First-principles data

[HISS] Ba3LaO4 (space group C2/m): volume = 19.7 Å³/atom
[DFT-r2SCAN] tetragonal CaMg2Au3 (space group P4/mmm): lattice constant a = 3.381 Å, lattice constant c = 10.22 Å, density = 9.664 g/cm³, mean distance to the nearest neighbour = 2.881 Å
[PET-MAD-S 1.6 (machine-learned potential)] cubic AgCdIrH6 (space group F-43m): volume = 9.0 Å³/atom
[DFT-r2SCAN] triclinic GaAsSSe3 (space group P1): lowest optical phonon at the zone centre (negative if imaginary) = 51.83 cm⁻¹
[DFT-r2SCAN] cubic RuCuGa2 (space group Fm-3m): density = 9.425 g/cm³, mean distance to the nearest neighbour = 2.591 Å, lattice constant a = 5.984 Å, mean distance from the Ga site to its 8 nearest neighbours = 2.591 Å
[WC] SrFeN (space group P4/nmm) (remark: doubtful: it includes the strain energy of another functional's geometry): energy of formation = -0.25 eV/atom
[DFT-r2SCAN] tetragonal Zr2MoPd (space group P4/mmm) (remark: without LO-TO splitting): top optical phonon = 231 cm-1
[MACE-MPA-0 (machine-learned potential)] trigonal TaNb5S6 (space group P-31m), +3% biaxial strain in the (0001) plane, other dimensions held: lowest optical phonon at the zone centre (negative if imaginary) = -96.32 cm⁻¹
[DFT-PBEsol] tetragonal AuPt2Zn (space group P4/mmm): bulk modulus = 214 GPa
[DFT-PBEsol] Al4NP2As (space group P-4m2): bulk modulus = 98 GPa
[vdW-DF-cx] Na2PbCdCl6 (space group R3), +1.5% uniaxial strain along [1-100]: calculated smallest direct gap = 3.657 eV
[DFT-PBEsol] trigonal Na3Nb2BiO9 (space group P-3m1) (remark: without LO-TO splitting): top optical phonon = 889 cm-1